First-principles data

low-density amorphous InGaZnO₄ (5.53 g/cm³), O atom (bonded to 2 Ga and 2 Zn; to 2 Ga and 1 Zn without the defect; 3.32 Å from the defect) at interstitial H (charge -1; as H on metal; nearest metals Zn at 1.6 Å, Ga at 2.0 Å, Zn at 3.0 Å, Zn at 3.1 Å and In at 3.2 Å) by HSE06 on r2SCAN geometries (remark: such values missed their lab check; a learned potential made the glass; usually not the lowest form at this charge) -> ¹⁷O NMR quadrupolar coupling parameter C_Q 4.57 MHz
model SiOCH: methylated a-SiO₂, 2.8 Si-CH₃ nm⁻², 1.4 OH nm⁻², tricarbonyl(trimethylenemethane)ruthenium adsorbed on a full inhibitor layer of octylphosphonic acid (bound by OctPO3H2 + OH* → PC8H18O3* + H2O; 0.7 per nm²), 1.45 nm² supercell, gas pressure 10 Pa by transition-state theory on ωB97M-V//r2SCAN+rVV10 (remark: not checked against measurements; one patch of a glass that a learned potential made; the slab may have a lower form; with estimated vibrations) -> log₁₀ of the equilibrium fractional surface coverage of the undissociated molecule at 250 °C, reactions excluded -7.8